Computed values

amorphous In-Ga-Zn oxide (In:Ga:Zn = 3:1:1), O atom (bonded to 3 In; 3.94 Å from the defect) at interstitial H (charge -1; as H on metal; nearest metals In at 1.9 Å, In at 2.2 Å, Ga at 2.8 Å, Zn at 2.9 Å and In at 2.9 Å) | DFT-r2SCAN (remark: not checked against measurements; a learned potential made the glass; usually not the lowest form at this charge; without the cell's charged background, about 0.2 eV higher per unit of positive charge; with the core hole its sign may differ) | O 1s BE shift (initial state only) vs. mean O BE of the defect-free film: -0.74 eV | defect-induced initial-state shift in the O 1s binding energy of the same atom: -0.19 eV
amorphous SiO2 with 1.4 free OH per nm², one impact of a neutral 25 eV Ne atom, incident along the normal, on a line that passes 0.34 Å from O 0.6 Å below the top and 1.46 Å from Si 1.2 Å below the top, slab at 0 K | RPBE on r²SCAN geometries (remark: not checked against measurements; one trajectory, not a mean; a learned potential made the glass) | net impact-induced energy change after slab relaxation, counting departed species at rest and taking the unimpacted slab plus free projectile as zero: 1.76 eV
niobium nitride (NbN) in P-6m2, hexagonal, Cd<sub>N</sub> defect | optB86b-vdW on r²SCAN geometries (remark: not checked against measurements; a structure wasn't relaxed in its final electronic state) | dissolution energy of Cd with bulk Cd and N<sub>2</sub> as reference states: 12.43 eV
zinc-blende gallium arsenide, N<sub>As</sub>-S<sub>As</sub> pair, charge 0, spin 1/2, about Cs symmetry, nucleus: Ga with 4 As at 2.45 to 2.47 Å, 7.57 Å from the atom with the most spin | PBEsol on HSE06 geometries (remark: this charge is never the stable one; probably depends on the cell's size; rough, as it's sensitive to the k-mesh; the isotropic part lacks core polarization) | gallium-69 contact hyperfine constant: 109 MHz | anisotropic part (A∥ − a<sub>iso</sub>)/2 of the ⁶⁹Ga hyperfine interaction: 1.62 MHz
CHCOH* dissociation to CCOH* + H* on the RuAl(110) surface exposing both Al and Ru | harmonic transition-state theory on r²SCAN+rVV10//rev-vdW-DF2 (remark: the same calculation in rev-vdW-DF2 missed its lab check on barriers; the slab's lower magnetic state isn't used) | log10 of the forward rate constant in s⁻¹ at 200 °C: 4.8 | log10 of the forward rate constant in s⁻¹ at 300 °C: 6.4 | log10 of the forward rate constant in s⁻¹ at 400 °C: 7.6 | log10 k<sub>b</sub> (s⁻¹ per site, unit coverages) at 300 °C: 6.2 | log10 of the probability of reaction per surface impingement from the gas at 300 °C: 0.0
ruthenium (Ru) in P6<sub>3</sub>/mmc, hexagonal, Cu-Cl complex (substitutional Cu and off-center substitutional Cl on two Ru sites), 96-site supercell, 2.81 Å apart, on lattice sites 2.71 Å apart, sharing 1 host neighbour, Cl beside 3 Ru | DFT-r2SCAN | change in relaxation volume upon pair formation: 0.1 Å3 | max. displacement of a matrix atom: 0.10 Å | Bader charge on Cu: 0.07 e | nearest Cu–Ru separation: 2.60 Å | Cu off-site displacement: 0.08 Å | Bader charge on Cl: -0.48 e
4H-SiC in P63mc, Mg on Si's site next to Mg on Si's site, on the hexagonal site of Si and the quasi-cubic site of Si, net spin 5 μB at charge +1 and 4 μB at charge 0, in a metastable form at charge 0 | r²SCAN + one-dimensional multiphonon theory with HSE06 coupling (remark: the spin is unsure; one charge would lose its carrier to a band; such values missed their lab check badly, and real capture can be far faster) | direct NMP hole capture cross section, 300 K, charge state 0: 1.1e-15 cm²
Ta(110) (clean surface), ordered monolayer of the phosphonic acid C12H11O3P (R-PO(OH)2 → RPO3H* + ½ H2, R = biphenyl-4-yl) | rev-vdW-DF2 (remark: this kind of calculation missed its lab check; at one density or more, a proton has passed between the heads, so the equation gives their average form) | optimal packing density among 3.72, 4.35 and 5.21 (lowest energy per molecule): 3.72 molecules/nm²